Compound & Space group & Theory & Real part of the dielectric function at 633 nm & ε$_2$ at 633 nm \\
\hline
monoclinic Y$_4$BiPSe$_2$ & P2/m, No. 10 & r2SCAN+rVV10 & 4.8 & 5.3 \\